Task: estimate the a learned potential, on a structure that the potential relaxed and DFT didn't result for Tc3Si (space group P4/mmm).
Answer: mean atomic volume of the structure optimised with a machine-learned potential and not with DFT 13.45 Å³ per atom, ΔE<sub>f</sub> with both energy and relaxation from an ML potential instead of DFT -0.240 eV per atom and MLP-predicted formation energy with respect to competing phases for a structure relaxed by the MLP only, without DFT 70 meV atom⁻¹

Task: estimate the r2SCAN result for ZrHfZnN<sub>3</sub> (space group R3m).
Answer: V/N 12.1 Å³ per atom

Task: estimate the r2SCAN result for In<sub>2</sub>Ag<sub>3</sub>Mn (space group P-3m1).
Answer: V/N 18.7 Å³ per atom

Q: What does r2SCAN+rVV10 give for Nb4KrF22 (space group P1)?
A: The net magnetic moment μ is 0.00 μB/atom.

Q: What does the study of doping limits (r2SCAN+rVV10, against HSE06's band edges) give for orthorhombic Ga2Se3 (space group Imm2)?
A: The p-type doping limit above the VBM is -0.47 eV and the n-type doping limit below the conduction band minimum is 0.07 eV.

Q: What does the study of a defect (r2SCAN+rVV10, against HSE06's band edges, with one trapped carrier's self-interaction removed) give for an arsenic-on-selenium substitution (As<sub>Se</sub>) in CdCaSe<sub>2</sub> (space group R-3m)?
A: The defect formation enthalpy at mid-gap E<sub>F</sub> under the growth conditions most favourable to the defect is 0.84 eV.

Q: What does HSEsol give for Ca<sub>2</sub>La<sub>2</sub>NiO<sub>8</sub> (space group P2<sub>1</sub>/c)?
A: The computed E<sub>g</sub>^dir is 2.92 eV, the computed band gap with SOC is 2.86 eV, the theoretical density is 5.59 g/cm³ and the energy relative to competing phases is 40 meV atom⁻¹.

Task: estimate the a search for hops corrected in HSE06 (with a learned potential, which alone relaxed some or all structures) result for MnNiCaO<sub>4</sub> (space group Pmc2<sub>1</sub>) (ion: Ca, by: vacancy, directions: 1) (remark: here with no correction for the supercell's size).
Answer: E<sub>m</sub>(V_Ca) along the lowest-barrier path (HSE06) 0.64 eV